[RPBE//rev-vdW-DF2] reaction Ru(C6H6)(chd)* → Ru(C6H6)* + chd* on Ru(0001) precovered with 7.5 O per nm², 1.59 nm² cell, chd: 1,3-cyclohexadiene: energy of the transition state relative to the gas-phase reactant = 4.37 eV
[r²SCAN+rVV10//rev-vdW-DF2] reaction MoCp(CO)2(NO)* → MoCp(CO)(NO)* + CO* on Mo(110) precovered with 11.4 O per nm², surface cell area 1.75 nm² (remark: the same calculation in rev-vdW-DF2 missed its lab check on clean surfaces' barriers; the layer has a lower arrangement that the search missed; the barrier may be too high, as the path starts above the reactants' lowest state; the layer rearranges into a higher form than its reference, and a lower one may exist): energy of the transition state relative to the gas-phase reactant = -2.46 eV